* (100) IrBaGe surface [P4/nmm], 10.5 Å film: r²SCAN density of states within about 0.2 eV of the Fermi energy 0.569 states/eV per atom
* HfFeMnSi2 [I-4m2]: DFT-LDA density of states within about 0.2 eV of the Fermi energy 0.723 states/eV per atom, DOS spin polarization near EF -37.88 %, maximum atom-resolved spin moment 1.759 μB